Calculated properties

| Crystal | Symmetry | Case | Method | Result |
|---|---|---|---|---|
| HfAs | Fm-3m | non-spin-polarized | r2SCAN+rVV10 | V/N 19.5 Å³ per atom |
| Bi2CuAlS5 | Cmc21 | - | r2SCAN+rVV10 | calculated direct band gap 0.61 eV |
| GeV3OS4 | P2 | - | r2SCAN+rVV10 | formation energy per atom -1.12 eV/atom |
| NaCdAs | P63mc | - | the relaxation of a second structure type (r2SCAN) | calculated Eg^KS(half-Heusler) − Eg^KS(initial phase) -0.10 eV; [V(half-Heusler) − V(initial)]/V(initial) 5.8 % |
| Co2Rh4Be3Al2 | R-3m | - | r²SCAN | formation energy per atom -0.60 eV/atom |
| CsPbVSe4 | P212121 | - | r2SCAN+rVV10 | ρ 5.34 g/cm^3; E_hull (compound itself excluded from the hull) 23 meV/atom; energy of cohesion 3.71 eV/atom |
| CuFeRh2O5 | P63/mmc | - | r2SCAN+U | shear modulus 56 GPa; Young's modulus 154 GPa |
| Sr2CrTiO6 | Fm-3m | bands: r2scan, kelvin: 600 | r2SCAN+DMFT on the frontier bands at 600 K, paramagnetic | persistent on-site moment m_loc with the frontier bands treated in DMFT 2 Bohr magnetons |
| Ag2AlBO4 | P-1 | - | the learned potential PET-MAD, at its own relaxed structure and not DFT's | equilibrium volume predicted by a machine-learned interatomic potential 11.08 Å³ per atom; formation energy from a machine learning potential at its own optimized geometries -1.816 eV/atom; formation energy with respect to competing phases, with relaxations and energies from the same ML interatomic potential 120 meV/atom |
| RhPdAs | P4/nmm | - | r²SCAN | shear modulus 43 GPa; Young's modulus 119 GPa |
| Dy3Mn2Si3 | Cmcm | - | r²SCAN | V/N 19.6 Å³ per atom |
| rhombohedral PbZrO3 | R3c | - | r²SCAN | net magnetic moment μ 0.00 Bohr magnetons per atom |
| V2SiO4 | Pmma | - | r2SCAN+U | ρ 4.54 g/cm^3; E_hull (compound itself excluded from the hull) 17 meV/atom |
| TiSi3 | Imma | - | r²SCAN | formation energy per atom -0.35 eV/atom |
| Co2Rh | P63/mmc | (10-13) slab | r²SCAN | surface energy per unit area 2.43 J/m² |
| LiGeSe | P-3m1 | start: HSE06 | G0W0@HSE06 with spin-orbit coupling | energy margin of the class assignment at the G0W0 level 0.12 eV; signed inversion gap at the G0W0 level (negative when bands are inverted) -0.12 eV |